Calculated properties

Compound  Space group  Functional  Net magnetic moment [μB per atom]
InGa3Al4I16  P2  HSEsol  0.00